rhombohedral Al$_2$ZnMgY$_4$ in R-3m / r2SCAN / imaginary part of the interband dielectric function at 0.5 eV 15 / imaginary part of the interband dielectric function at 0.75 eV 21 / imaginary part of the interband dielectric function at 1 eV 13 / imaginary part of the interband dielectric function at 1.25 eV 24 / imaginary part of the interband dielectric function at 1.5 eV 29 / imaginary part of the interband dielectric function at 2 eV 25
PtAg6Au in P4/mmm / r2SCAN / compression modulus 125 GPa